Simulation summary

BiO2 (bismuth dioxide) in C2/c, -2.4% uniaxial deformation along [100], cell otherwise fixed
functional: PET-OMat-S (machine-learned potential)
lowest zone-center optical phonon frequency (negative if imaginary): 52.97 cm-1